Hf$_{2}$Al$_{2}$Ti$_{2}$C$_{5}$ [R-3m], neutral Vac$_{Hf}$, 33-atom simulation cell, with respect to the elemental phases / vdW-DF (remark: doubtful: it includes the strain energy of another functional's geometry) / defect formation enthalpy ΔH$_{f}$ 6.03 eV
CuNiYSi$_{2}$ [I-4m2], neutral Vac$_{Si}$, 25-atom simulation cell, with respect to the elemental phases / PBEsol / defect formation enthalpy ΔH$_{f}$ 2.95 eV
GeSiCSn [I212121], neutral Si-on-C antisite, 32-atom cell, from the pure elements / PBEsol / defect formation enthalpy ΔH$_{f}$ -0.09 eV
Al$_{3}$PdLa$_{3}$Si$_{2}$ [P31m], neutral Al$_{Si}$, 27-atom simulation cell, with respect to the elemental phases / PET-OMat-S (machine-learned potential) / defect formation enthalpy ΔH$_{f}$ 0.68 eV